We ran r2SCAN+U on Na2Cr(CO3)(PO4) [P21/m] and found that its formation enthalpy is -2.3 eV/atom.
When CaI$_{4}$Mn [C2/m] is calculated with r2SCAN+U+rVV10, the formation enthalpy is -1.3 eV/atom.